tetragonal O6 Sr3 Y2 [I4/mmm] / DFT (r2SCAN) / lowest optical phonon frequency at Γ (imaginary shown as negative): -94.30 1/cm / mean clamped-ion dielectric constant: 3.620 / directionally averaged long-wavelength refractive index: 1.903 / birefringence Δn (n_e − n_o): 0.034
trigonal Pt2 S3 Se3 Zr1 [P3m1] / r²SCAN+D3(BJ) / lowest optical phonon frequency at Γ (imaginary shown as negative): 24.03 1/cm
Hg3STe2 [P63mc] / DFT (PBEsol) / lowest optical phonon frequency at Γ (imaginary shown as negative): 13.40 1/cm
orthorhombic P1 S3 Tl1 [Immm] / DFT (r2SCAN) / lowest optical phonon frequency at Γ (imaginary shown as negative): 20.24 1/cm / mean clamped-ion dielectric constant: 5.350 / directionally averaged long-wavelength refractive index: 2.313
monoclinic ordered Ge0.25Si0.75 [C2/m] / DFT (r2SCAN) / lowest optical phonon frequency at Γ (imaginary shown as negative): 99.85 1/cm / orientation-averaged phonon thermal conductivity at 300 K: 60.09 W/m-K / direction-averaged lattice contribution to the thermal conductivity at 300 K with every element isotopically pure: 67.27 W/m-K; vs experiment: Ge0.25Si0.75 (alloy, amorphous): thermal conductivity 0.76 W/(m K) (298 K, sputtered film, out-of-plane)
tetragonal Cu1 Nb4 Sn1 [I422], on the lattice of Nb4CuGa / DFT (r2SCAN) / lowest optical phonon frequency at Γ (imaginary shown as negative): 99.44 1/cm
tetragonal Au3 Ni1 [P4/mmm], -4.5% biaxial strain in the (001) plane, other dimensions held / EAM (force field) / lowest optical phonon frequency at Γ (imaginary shown as negative): 74.11 1/cm
cubic In1 La3 S1 [Pm-3m] / DFT (r2SCAN) / lowest optical phonon frequency at Γ (imaginary shown as negative): 37.05 1/cm